Task: estimate the DFT (PBEsol) result for SnGe9 (space group Imm2) (+0.75% uniaxial strain along [100]).
Answer: lattice parameter a 4.111 Å, unit-cell parameter b 20.40 Å, unit-cell edge length c 5.753 Å, D_calc 5.316 g cm⁻³, ⟨dNN⟩ 2.478 Å and shortest Ge–neighbor distance in the first coordination shell 2.462 Å

Q: What does DFT (PBEsol) give for a sheet of I2 Mn1?
A: The lattice parameter a is 4.044 Å, the unit-cell parameter b is 7.041 Å, the ⟨dNN⟩ is 2.846 Å, the thickness d from the bottommost to the topmost atom is 3.260 Å, the shortest I–neighbor distance in the first coordination shell is 2.846 Å and the maximum distance from I to its first-shell neighbors is 2.866 Å.

Q: What does DFT (PBE) give for C1 Si3 Y5 (space group P6₃/mcm) (+3.6% uniaxial strain along [1-100])?
A: The lattice parameter a is 8.671 Å, the unit-cell edge length c is 6.369 Å, the D_calc is 4.435 g cm⁻³, the ⟨dNN⟩ is 2.766 Å, the shortest Si–neighbor distance in the first coordination shell is 2.976 Å and the maximum distance from Si to its first-shell neighbors is 3.227 Å.

Q: What does DFT (PBEsol) give for Nb5 Si3 (space group I4/mcm) (+1% biaxial strain in the (001) plane)?
A: The lattice parameter a is 6.611 Å, the unit-cell edge length c is 11.72 Å, the D_calc is 7.117 g cm⁻³, the ⟨dNN⟩ is 2.567 Å, the shortest Nb–neighbor distance in the first coordination shell is 2.591 Å and the maximum distance from Nb to its first-shell neighbors is 3.226 Å.
When unstrained Nb5 Si3 (I4/mcm) is measured, the density is 7.16 g/cm³. When unstrained Nb5 Si3 (α, tetragonal, I4/mcm) is measured, a = 6.583 Å.

Q: What does DFT (r2SCAN) give for Hf2 Mg1 O5 (space group Cmcm) (-1.6% uniaxial strain along [010])?
A: The lattice parameter a is 3.964 Å, the unit-cell parameter b is 10.10 Å, the unit-cell edge length c is 10.40 Å, the D_calc is 7.362 g cm⁻³, the ⟨dNN⟩ is 2.001 Å and the shortest Hf–neighbor distance in the first coordination shell is 1.955 Å.

Q: What does DFT (r2SCAN) give for Cd5 Hg1 S5 Se1 (space group P3m1) (at 0.5 GPa)?
A: The lattice parameter a is 4.187 Å, the unit-cell edge length c is 20.43 Å, the D_calc is 5.364 g cm⁻³ and the ⟨dNN⟩ is 2.551 Å.

Task: estimate the DFT (PBE) result for brookite TiO₂.
Answer: lattice parameter a 5.177 Å, unit-cell parameter b 9.264 Å, unit-cell edge length c 5.506 Å, D_calc 4.017 g cm⁻³ and ⟨dNN⟩ 1.888 Å
Measurements on it find a = 9.19 Å (oP24, on the paper's own axes) and a density of 4.17 g/cm³ (brookite, theoretical density).

Task: estimate the DFT-LDA result for ordered Cd₀.₅Zn₀.₅Se (space group R3m) (-1% biaxial strain in the (0001) plane).
Answer: lattice parameter a 4.048 Å, unit-cell edge length c 20.40 Å, D_calc 5.776 g cm⁻³, ⟨dNN⟩ 2.457 Å, shortest Cd–neighbor distance in the first coordination shell 2.566 Å and maximum distance from Cd to its first-shell neighbors 2.593 Å

Q: What does DFT (PBEsol) give for Ni2Pt2GeSi3 (space group Pm) (at 2.5 GPa)?
A: The lattice parameter a is 5.843 Å, the unit-cell parameter b is 3.483 Å, the unit-cell edge length c is 10.66 Å, the D_calc is 10.17 g cm⁻³, the ⟨dNN⟩ is 2.344 Å and the shortest Ni–neighbor distance in the first coordination shell is 2.259 Å.

Q: What does DFT (PBEsol) give for C1 N1 Nb1 Ta1 (space group Pm) (+2% biaxial strain in the (001) plane)?
A: The lattice parameter a is 5.253 Å, the unit-cell parameter b is 2.909 Å, the unit-cell edge length c is 5.901 Å, the D_calc is 11.04 g cm⁻³, the ⟨dNN⟩ is 2.245 Å and the shortest Nb–neighbor distance in the first coordination shell is 2.254 Å.

Q: What does PBE+U give for Bi4Mn3FeO12 (space group R3)?
A: The lattice parameter a is 5.633 Å and the unit-cell edge length c is 28.13 Å.

Q: What does DFT (PBEsol) give for NaLaTi2O6 (space group Amm2)?
A: The lattice parameter a is 7.792 Å, the unit-cell parameter b is 5.446 Å, the unit-cell edge length c is 5.446 Å, the D_calc is 5.081 g cm⁻³, the ⟨dNN⟩ is 2.073 Å and the shortest Na–neighbor distance in the first coordination shell is 2.707 Å.

Q: What does r2SCAN+D3(BJ) give for ordered WSe₀.₂₅Te₁.₇₅ (space group Pm) (+4.5% biaxial strain in the (001) plane)?
A: The lattice parameter a is 6.485 Å, the unit-cell parameter b is 3.629 Å, the unit-cell edge length c is 13.40 Å, the D_calc is 8.996 g cm⁻³, the ⟨dNN⟩ is 2.729 Å and the shortest W–neighbor distance in the first coordination shell is 2.659 Å.

Task: estimate the DFT (PBE) result for Co1 Mn1 Ni3 Pd3 (space group P4mm) (-2% uniaxial strain along [001]).
Answer: lattice parameter a 3.785 Å, unit-cell edge length c 7.235 Å, D_calc 9.758 g cm⁻³, ⟨dNN⟩ 2.561 Å, shortest Ni–neighbor distance in the first coordination shell 2.515 Å and maximum distance from Ni to its first-shell neighbors 2.677 Å

Q: What does DFT (PBEsol) give for ordered In₀.₅Ga₀.₅As₀.₇₅Sb₀.₂₅ (space group Pm) (+2% biaxial strain in the (001) plane)?
A: The lattice parameter a is 6.076 Å, the unit-cell parameter b is 4.302 Å, the unit-cell edge length c is 8.421 Å, the D_calc is 5.399 g cm⁻³, the ⟨dNN⟩ is 2.542 Å and the shortest In–neighbor distance in the first coordination shell is 2.645 Å.

Q: What does DFT (PBE) give for Sr3GeSe (space group P3m1)?
A: The lattice parameter a is 4.990 Å, the unit-cell edge length c is 8.379 Å, the D_calc is 3.808 g cm⁻³ and the ⟨dNN⟩ is 3.127 Å.